DFT results

| formula | symmetry | case | theory | result |
|---|---|---|---|---|
| tetragonal AgAlSnSe<sub>4</sub> | I-4 | Al-site Be | the study of a defect (r2SCAN, along one configuration coordinate) | full width at half height of the defect luminescence band at room temperature 0.15 eV |
| cubic HfOSe | P2<sub>1</sub>3 | Se-site As | the study of a defect (r2SCAN, along one configuration coordinate) | full width at half height of the defect luminescence band at room temperature 0.37 eV; HR factor of the defect 9.8 |
| monoclinic TlAlS<sub>2</sub> | C2/c | Al-site Be | the study of a defect (r2SCAN, along one configuration coordinate) | full width at half height of the defect luminescence band at room temperature 0.57 eV; HR factor of the defect 32.8 |
| BaPbSe2 | P21/c | K on Ba's site | the study of a defect (r2SCAN, along one configuration coordinate) | full width at half height of the defect luminescence band at room temperature 0.33 eV; HR factor of the defect 23.9 |
| Al3SbBr6 | P63 | Zn on Al's site | the study of a defect (r2SCAN+rVV10, along one configuration coordinate) | full width at half height of the defect luminescence band at room temperature 0.39 eV; HR factor of the defect 18.0 |
| orthorhombic Li<sub>2</sub>CuSnBS<sub>5</sub> | C222<sub>1</sub> | Cu-site Ni | the study of a defect (r2SCAN, along one configuration coordinate) | full width at half height of the defect luminescence band at room temperature 0.27 eV; HR factor of the defect 5.8 |